Calculated properties

NaAgMnBr6 [P312] was studied in r2SCAN+U+rVV10 shifted to the HSE06 gap, where its theoretical blueshift of the absorption onset from the bandgap equals 0.10 eV, its photon energy hν at the 10 per micron onset of direct absorption equals 0.76 eV, its α_dir(589 nm) equals 34 per μm and its limiting efficiency of a 0.5-micrometre-thick solar cell based on the direct absorption spectrum equals 19.1 %.
RbAgNpS3 [Cmcm] was studied in r2SCAN+rVV10 shifted to the HSE06 gap, where its theoretical blueshift of the absorption onset from the bandgap equals 0.05 eV, its photon energy hν at the 10 per micron onset of direct absorption equals 2.37 eV, its α_dir(589 nm) equals 2.2 per μm and its limiting efficiency of a 0.5-micrometre-thick solar cell based on the direct absorption spectrum equals 20.9 %.